First-principles data

formula, case, theory, remark, result
"bare NiSi(010), in the setting Pnma, whose b is the shortest axis", "C atom (bonded to O and Co, and to Ni of the surface) of intact adsorbed CoCp(CO)2, coverage 0.89 per nm²", r2SCAN ΔSCF on r2SCAN+rVV10 geometries, "not checked against measurements; the thin slab distorts; the surface is metastable, as it has a lower form; partly dissociated, with a bond stretched by over 18%", "initial-state part of the C 1s shift (relative to C bonded to O and Co in gaseous CoCp(CO)2, after adding the adsorbate-free surface's work function) 0.37 eV"
SiO2 on 4H-SiC(1-100), C atom (bonded to 4 Si at 1.84 to 1.89 Å; 1.9 Å from the defect's centre; 0.3 Å into the 4H-SiC from the interface) at a Si dangling bond (backed by three C) (charge 0; spin moment 1 μB; 0.3 Å into the 4H-SiC from the interface) in a stack, PBEsol ΔSCF on HSE06 geometries, atoms' shifts narrowly missed their lab check; one small model of the interface, contribution of initial-state effects to the carbon 1s XPS shift compared with the same atom without the defect 0.11 eV; core-hole screening contribution to the C 1s shift with respect to the same atom in the absence of the defect -0.09 eV
pristine W(110), "C atom (bonded to 3 H and C) of intact adsorbed butanal, θ = 0.88 nm⁻²", r2SCAN ΔSCF on r2SCAN+rVV10 geometries, not checked against measurements, "initial-state part of the C 1s shift (relative to C bonded to 3 H and C in gaseous butanal, after adding the adsorbate-free surface's work function) 0.83 eV"
"Si(100)(2×1) with 0.5 ML OH and 0.5 ML H paired on each dimer, with OH confined to one side of the row", "C atom (bonded to 3 H and N; one of 10 alike) of intact adsorbed Ta(NMe2)5, θ = 0.85 nm⁻²", r2SCAN ΔSCF on r2SCAN+rVV10 geometries, "not checked against measurements; the surface is metastable, as it has a lower form", initial-state part of the C 1s shift (relative to C bonded to 3 H and N in gaseous Ta(NMe2)5) 0.10 eV
hydroxylated (0001) slab of hexagonal La2O3 (OH coverage: 10.0 nm⁻²), "C atom (in C4H13N2OTi; bonded to 3 H and N; one of 4 alike) of the adsorbed product of the step O-Ti(NMe2)3* + H2O → O-Ti(NMe2)2(OH)* + HNMe2 (earlier: Ti(NMe2)4 binds at O-H and loses NMe2 as HNMe2), θ = 0.83 nm⁻²", r2SCAN ΔSCF on r2SCAN+rVV10 geometries, "not checked against measurements; one of several forms of this termination; the surface is metastable, as it has a lower form; the product may have lower forms", "initial-state part of the C 1s shift (relative to C bonded to 3 H and N in gaseous Ti(NMe2)4, a mean over 8 such atoms) -0.63 eV"
(0001) face of ruthenium with 25% of its hcp hollows filled by oxygen in a 2×2 superstructure, "C atom (bonded to 3 H and C; one of 2 alike) of intact adsorbed iPrOH, θ = 0.99 nm⁻²", r2SCAN ΔSCF on r2SCAN+rVV10 geometries, not checked against measurements, "initial-state part of the C 1s shift (relative to C bonded to 3 H and C in gaseous iPrOH, a mean over 2 such atoms, after adding the adsorbate-free surface's work function) 1.13 eV"
β-Si3N4(0001) slab terminated by 6.0 NH2 and 6.0 NH per square nanometer of surface, "C atom (in a molecule with no bond to the surface; bonded to 2 O and C) of intact adsorbed tBuCOOH, θ = 0.67 nm⁻²", r2SCAN ΔSCF on r2SCAN+rVV10 geometries, not checked against measurements, initial-state part of the C 1s shift (relative to C bonded to 2 O and C in gaseous tBuCOOH) -0.97 eV
bare TiN (100) substrate, "C atom (bonded to H, 2 C and Hf; one of 5 alike) of intact adsorbed HfCp(NMe2)3, θ = 0.86 nm⁻²", r2SCAN ΔSCF on r2SCAN+rVV10 geometries, not checked against measurements, "initial-state part of the C 1s shift (relative to C bonded to H, 2 C and Hf in gaseous HfCp(NMe2)3, after adding the adsorbate-free surface's work function) 0.16 eV"